Calculated properties

[r²SCAN] MgAl2Se4 in I-42m: enthalpy of formation = -1.15 eV/atom